HfPtSe4, sheet | SCAN | formation energy: -0.89 eV per atom
Ni6Rh3Sr2 (R-3c, no. 167) | GGA-PBE | formation energy: 0.04 eV per atom
Ni6Pt5Mn (P4/mmm, no. 123) | LDA (remark: doubtful: it includes the strain energy of another functional's geometry) | formation energy: 0.01 eV per atom
BiAlAg6 (Pmm2, no. 25) | GGA-PBEsol (remark: doubtful: it includes the strain energy of another functional's geometry) | formation energy: 0.02 eV per atom
pyrite-type platinum dibismuthide | GGA-PBE | formation energy: -0.21 eV per atom
Sn3AgAu (C2, no. 5) | WC | formation energy: -0.01 eV per atom
K3P (potassium phosphide) (P6_3/mmc, no. 194) | LDA (remark: doubtful: it includes the strain energy of another functional's geometry) | formation energy: -0.29 eV per atom
ordered AlSe0.75S0.25 (P3m1, no. 156) | PET-OMAD-S+D3(BJ) (machine-learned potential) | formation energy: -0.66 eV per atom
In2GeSiO7 (Cm, no. 8) | GGA-PBE (remark: doubtful: it includes the strain energy of another functional's geometry) | formation energy: -1.87 eV per atom
NbGaPb2O6 (P4/mmm, no. 123) | MACE-MPA-0 (machine-learned potential) | formation energy: -1.95 eV per atom
Zr5HfN6 (C2/m, no. 12) | GGA-PBE (remark: doubtful: it includes the strain energy of another functional's geometry) | formation energy: -1.85 eV per atom
Ga3AlCu4O8 (P-3m1, no. 164) | SevenNet-l3i5 (machine-learned potential) | formation energy: -1.51 eV per atom